First-principles data

With transition-state theory on r2SCAN+rVV10, we obtain for the reaction Hf(NMe2)4 → Hf(NMe2)3* + NMe2* (Hf(NMe2)4 = tetrakis(dimethylamido)hafnium) at a full inhibitor layer of acetone (bound by acetone → C3H5O* + ½ H2; 4.7 per nm²), less one molecule per cell, on bare W(110) (1.48 nm² cell, gas at 10 Pa) (remark: not checked against measurements; from a constrained structure, not a true saddle; the product can fall back, so it assumes a further step that takes 1 s; with estimated vibrations) a log10 of the net rate per site in s⁻¹ at 150 °C, ignoring competing reactions of -13.0, a log10 of the net rate per site in s⁻¹ at 250 °C, ignoring competing reactions of -14.3 and a log10 of the net rate per site in s⁻¹ at 350 °C, ignoring competing reactions of -15.1.
With transition-state theory on ωB97M-V//r2SCAN+rVV10, we obtain for the reaction O-[C3H9Si]* + TiI4 → O-TiI3* + [C3H9Si]I at a full inhibitor layer of (dimethylamino)trimethylsilane (bound by SiMe3(NMe2) + H* → SiC3H9* + C2H7N; 2.8 per nm²) on amorphous SiO$_2$ with 4.1 OH per 100 Å² of surface (1.45 nm² periodic slab, gas held at 10 Pa) (remark: not checked against measurements; one patch of a glass that a learned potential made; the slab has a lower form; with estimated vibrations) a log10 of the net rate per site in s⁻¹ at 250 °C, ignoring competing reactions of -18.1, a log10 of the net rate per site in s⁻¹ at 400 °C, ignoring competing reactions of -14.6 and a log10 of the net rate per site in s⁻¹ at 550 °C, ignoring competing reactions of -12.3.
With transition-state theory on r2SCAN+rVV10, we obtain for the reaction [C3H5O]* + Ru(EtCp)2 → EtCp* + [C3H5O]Ru(EtCp)* (Ru(EtCp)2 = bis(ethylcyclopentadienyl)ruthenium) at a full inhibitor layer of acetone (bound by acetone → C3H5O* + ½ H2; 3.4 per nm²) on clean TiN (100) facet (1.78 nm² periodic slab, gas held at 10 Pa) (remark: not checked against measurements; from a constrained structure, not a true saddle; the final products' energy is unknown; with estimated vibrations) a log10 of the net rate per site in s⁻¹ at 150 °C, ignoring competing reactions of -51.4, a log10 of the net rate per site in s⁻¹ at 250 °C, ignoring competing reactions of -41.8 and a log10 of the net rate per site in s⁻¹ at 350 °C, ignoring competing reactions of -35.2.
Calculations on the reaction Ge-H* + MoOCl4 → Ge-Cl* + MoHOCl3 on OH/H-terminated Si$_{0.5}$Ge$_{0.5}$(100) (Si-OH and Ge-H on every dimer, alternating from side to side along the row) (1.22 nm² periodic slab, gas held at 10 Pa) with transition-state theory on rev-vdW-DF2//r2SCAN+rVV10 (remark: this method missed its lab check on sticking probabilities; an electron probably moves on adsorption; one random arrangement of the alloy; with estimated vibrations) yield a log10 of the net rate per site in s⁻¹ at 150 °C, ignoring competing reactions of 0.7, a log10 of the net rate per site in s⁻¹ at 250 °C, ignoring competing reactions of 2.8, a log10 of the net rate per site in s⁻¹ at 350 °C, ignoring competing reactions of 3.5 and a log10 of the net rate per site in s⁻¹ at 450 °C, ignoring competing reactions of 3.1.